Simulation summary

At the r²SCAN+U level, Ca2Mn(AsO4)2·2H2O (P21/c) shows a bulk modulus of 77 GPa.

At the DFT-r2SCAN level, Cs2IrO4Rb2 (C2/m, no. 12) shows a nearest neighbours (Ir–O) of 1.92 Å, a nearest neighbours (Rb–O) of 2.90 Å and a nearest neighbours (Cs–O) of 2.93 Å.

At the DFT-r2SCAN level, La2Rh4PdSb3 (P-4m2) shows a states at the Fermi level per eV per atom of its element (La 5d) of 0.55, a states at the Fermi level per eV per atom of its element (La 4f) of 0.079, a states at the Fermi level per eV per atom of its element (Rh 4d) of 0.49, a states at the Fermi level per eV per atom of its element (Pd 4d) of 0.53, a states at the Fermi level per eV per atom of its element (Sb 5s) of 0.019 and a states at the Fermi level per eV per atom of its element (Sb 5p) of 0.41.

According to DFT-r2SCAN, Ca9Mn2N8 (Cm, no. 8) has a bulk over shear modulus of 1.64, a longitudinal sound speed of 6.10 km/s, a transverse sound speed of 3.54 km/s, a mean sound speed of 3.93 km/s, a Debye temperature of 455 K and a minimum lattice thermal conductivity of 1.1 W/(m K).